{"compound": "hydrogenated a-Si containing 10 atomic percent hydrogen (represented by H12Si108)", "system": "reaction Si-Si + HCl → Si-Cl + H-Si of one molecule with one Si-Si bond, one bond picked for low ETS, r = 2.33 Å, attacked Si coordination: 4 Si, leaving Si coordination: 4 Si at 89°/111°/134° to the bond", "method": "r²SCAN+rVV10", "remark": "this method missed its lab check on reaction energies; a learned potential made the glass; some cells of the glass have a lower form", "free energy change of the reaction at 25 °C with every gaseous species at 1 bar [eV]": 0.24, "free energy change of the reaction at 400 °C with every gaseous species at 1 bar [eV]": 0.79, "free energy change of the reaction at 900 °C with every gaseous species at 1 bar [eV]": 1.49}
{"compound": "carbon-bridged OSG (SiCOH) with bridging CH2:O = 1:3 (model Si32C16O48H32)", "system": "reaction Si-C + H2S → Si-SH + H-C of one molecule with one Si-C bond, a single typical 1.85 Å bond between the attacked Si (bound to 2 O, 2 C) and the leaving C (bound to 2 H, 2 Si, angles to the bond 110°, 110°, 111°)", "method": "r²SCAN+rVV10", "remark": "this method missed its lab check on reaction energies; the glass is a bond-switching model", "free energy change of the reaction at 25 °C with every gaseous species at 1 bar [eV]": 0.96, "free energy change of the reaction at 400 °C with every gaseous species at 1 bar [eV]": 1.55, "free energy change of the reaction at 900 °C with every gaseous species at 1 bar [eV]": 2.29}
{"compound": "a-TeO2", "system": "reaction Te-O + HF → Te-F + H-O of one molecule with one Te-O bond, single typical site: bond length 2.13 Å, Te under attack with 4 O neighbors, departing O with 2 Te neighbors and a bond angle of 132°", "method": "r²SCAN+rVV10", "remark": "this method missed its lab check on reaction energies; a learned potential made the glass; other bonds change too; the molecule splits at another bond first; the attacked bond doesn't fully break", "free energy change of the reaction at 25 °C with every gaseous species at 1 bar [eV]": 0.32, "free energy change of the reaction at 400 °C with every gaseous species at 1 bar [eV]": 0.90, "free energy change of the reaction at 900 °C with every gaseous species at 1 bar [eV]": 1.64}
{"compound": "amorphous LaAlO3", "system": "reaction La-O + H2 → La-H + H-O of one molecule with one La-O bond, at one 2.5 Å bond picked as typical, with the attacked La bonded to 8 O, and the leaving O to 1 Al and 3 La at angles of 92°, 98° and 104° to the bond", "method": "r²SCAN+rVV10", "remark": "this method missed its lab check on reaction energies; a learned potential made the glass; other bonds change too; the search is unsure in glasses with a metal; includes a lasting rearrangement of the glass", "free energy change of the reaction at 25 °C with every gaseous species at 1 bar [eV]": 2.10, "free energy change of the reaction at 400 °C with every gaseous species at 1 bar [eV]": 2.60, "free energy change of the reaction at 900 °C with every gaseous species at 1 bar [eV]": 3.26}
{"compound": "a-As2Se3", "system": "reaction As-As + HF → As-F + H-As of one molecule with one As-As bond, typical single bond, r = 2.46 Å, attacked As (2 Se, 1 As), leaving As (2 Se, 1 As, at 88° and 105° to the bond)", "method": "r²SCAN+rVV10", "remark": "this method missed its lab check on reaction energies; a learned potential made the glass", "free energy change of the reaction at 25 °C with every gaseous species at 1 bar [eV]": 0.84, "free energy change of the reaction at 400 °C with every gaseous species at 1 bar [eV]": 1.36, "free energy change of the reaction at 900 °C with every gaseous species at 1 bar [eV]": 2.02}
{"compound": "amorphous InGaZnO4", "system": "reaction Ga-O + CH3OH → Ga-OCH3 + H-O of one molecule with one Ga-O bond, at one 1.85 Å bond picked as typical, with the attacked Ga bonded to 4 O, and the leaving O to 1 Ga, 1 Zn and 1 In at angles of 112° and 119° to the bond", "method": "r²SCAN+rVV10", "remark": "this method missed its lab check on reaction energies; a learned potential made the glass; other bonds change too; the search is unsure in glasses with a metal; the molecule falls apart with no barrier; the attacked bond doesn't fully break", "free energy change of the reaction at 25 °C with every gaseous species at 1 bar [eV]": 2.62, "free energy change of the reaction at 400 °C with every gaseous species at 1 bar [eV]": 3.41, "free energy change of the reaction at 900 °C with every gaseous species at 1 bar [eV]": 4.43}